DFT-r2SCAN predicts that Ti₂Pt₂NiCuZn₂ (#115) (remark: doubtful: the k-mesh, or the interpolation on it, may be too coarse) has a cell length a of 4.272 Å and a c lattice constant of 6.101 Å.
PET-OMAD-S (machine-learned potential) gives Sr₂CuO₂Cl (#166) a GH of 21.05 GPa, a Young's modulus (Voigt–Reuss–Hill average) of 55.90 GPa, a C11 of 88.96 GPa, a C12 of 42.89 GPa, a C13 of 35.46 GPa and a C33 of 82.23 GPa.
PET-OMat-S (machine-learned potential) gives ZnGaSn (#69) (remark: doubtful: it relaxed to a cell whose proportions differ from the given one's by over 8%; without LO-TO splitting) a highest optical phonon frequency at Γ of 171 cm⁻¹.
DFT-HSE06 predicts that BaSbO₃ (#146) has a lowest zone-center optical phonon frequency (negative if imaginary) of -107.1 cm⁻¹.
revPBE0+SOC predicts that HgSc₄As₄Se (#160) (-3% uniaxial strain along [11-20]) has a theoretical lowest direct band-gap energy E_dir of 2.681 eV.
SCAN gives Ga3AlP3Sb (Amm2) (remark: doubtful: it includes the strain energy of another functional's geometry) a formation energy of -0.39 eV atom⁻¹.
HSEsol predicts that ordered Cs₀.₅Rb₀.₅AuBrF₂ (#8) (on the lattice of CsRbAu2Cl2F4) has a theoretical energy band gap of 2.10 eV.
DFT-PBEsol predicts that BaMgO₂ (#152) has a static relative permittivity of 13.1.
r2SCAN+SOC predicts that ordered Sn₀.₂₅Si₀.₂₅Ge₀.₅ (#6) (+2% uniaxial strain along [010]) has a DOS within ~0.2 eV of EF of 0.023 states/eV per atom, an elastic strain energy of 3.408 meV atom⁻¹ and a uniaxial stress (+ tensile, − compressive) of 2.152 GPa.
r2SCAN+rVV10 gives Co₂NiPt₃Cu₆ (#12) a total magnetic moment per atom of 0.38 μB per atom.
WC predicts that beryllium peroxide (#205) has a theoretical lowest direct band-gap energy E_dir of 4.313 eV.
DFT-HSE06 predicts that MgPb₃Sn₂Te₆ (#12) (at 2 GPa) has a theoretical lowest direct band-gap energy E_dir of 0.824 eV.